First-principles data

| Crystal | Symmetry | Method | Result |
|---|---|---|---|
| ZnIr5Cr4 | P4/mmm | r2SCAN meta-GGA | cell volume per atom 14 Å³/atom |
| AlIn2MnS6 | C2/c | HSE06 hybrid DFT | theoretical E_g 1.2 eV |
| Cr5Te4Se4 | C2/m | r2SCAN meta-GGA | Te-site μ_spin magnitude (incl. SOC) 0.22 μB; Se-site μ_spin magnitude (incl. SOC) 0.17 μB; net μ_spin (SOC) 14.41 μB per formula unit |
| Ti9NbZn2 | P4/mmm | r2SCAN meta-GGA | avg. Bader vol. (Ti) 14.4 Å3; avg. Bader vol. (Nb) 26.9 Å3; avg. Bader vol. (Zn) 21.9 Å3 |
| InCo3N | Pm-3m | r2SCAN meta-GGA | optical absorption per unit volume of a small spherical particle in water between 400 and 700 nm 15 μm²/μm³; optical absorption per unit volume of a small spherical particle in water between 700 and 1350 nm 4.0 μm²/μm³ |
| Sn5AuP4 | I4/mmm | r2SCAN meta-GGA | plasma frequency 6.72 eV; rms Fermi velocity ⟨v_F²⟩^(1/2) 9.70 ×10⁵ m/s; electrical resistivity times electron MFP 11.4 ×10⁻¹⁶ Ω m²; minimum plasma energy ħω_p 4.58 eV; maximum plasma frequency 7.57 eV; electrical resistivity times electron mean free path (ρ·λ) for transport along the best axis 9.10 ×10⁻¹⁶ Ω m² |
| K3US4 | P2/c | HSE06 hybrid DFT | theoretical E_g (direct) 2.68 eV |
| Al3Pd2Ti | P4/mmm | r2SCAN meta-GGA | optical absorption per unit volume of a small spherical particle in water between 400 and 700 nm 20 μm²/μm³; optical absorption per unit volume of a small spherical particle in water between 700 and 1350 nm 4.7 μm²/μm³ |
| ordered GaSb0.5P0.5 | P-4m2 | r²SCAN+rVV10 | ΔE(VB1–VB2) 0.00 eV |
| GaMn4Se8 | F-43m | r2SCAN meta-GGA | average Bader charge of Mn 1.18 e; average Bader charge of Ga 1.07 e; average Bader charge of Se -0.73 e |
| Li2CrCl4 | C2/c | r²SCAN+U | m* of holes at 4° from the normal to (001) 4.5 mₑ; b-axis hole mass m_h,b 13 mₑ; m* of holes at 4° from the a-axis 14 mₑ |
| Pd6YGe4 | P-6m2 | r2SCAN meta-GGA | perceptual lightness L* 78; CIE 1976 a* coordinate -5; color parameter b* 3; CIELAB chroma C* 6 |
| Sr2CaZn2Ge2 | R-3m | r²SCAN+rVV10 | plasma frequency 1.71 eV; rms Fermi velocity ⟨v_F²⟩^(1/2) 3.05 ×10⁵ m/s; electrical resistivity times electron MFP 53.1 ×10⁻¹⁶ Ω m²; minimum plasma energy ħω_p 1.42 eV; maximum plasma frequency 1.84 eV; electrical resistivity times electron mean free path (ρ·λ) for transport along the best axis 45.9 ×10⁻¹⁶ Ω m² |
| Hf3Fe8Al | R3m | r2SCAN meta-GGA | DOS at the Fermi level (SOC included) 0.44 per eV per atom; binding energy per atom relative to free atoms (SOC included) 5.11 eV/atom |
| NiFeAs | P4/nmm | r2SCAN meta-GGA | worst-axis resistivity scaling figure of merit ρ_0 × λ 12.0 ×10⁻¹⁶ Ω m²; spin polarization P of the electric current 40 % |
| La6Ge3Se14 | P3 | r²SCAN+rVV10 shifted to the HSE06 gap | static refractive index n(0) 2.87; ε_inf 8.22; index of refraction at 589 nm 3.20; birefringence Δn at long wavelengths 0.001; double refraction for 589 nm light 0.059; photon energy hν at the 1 per micron onset of direct absorption 1.91 eV |